First-principles data

Calculations on Te incorporated on the Se sublattice in α-germanium selenide (space group Pnma) with HSE06 hybrid DFT yield a shortest Te–Ge bond length, q = 0 of 2.71 Å and a Δr(Te) from the lattice site, q = 0 of 0.11 Å.